DFT results

With r2SCAN, we obtain for Mn5Fe in Cmmm a volume per atom of 13.5 Å3/atom.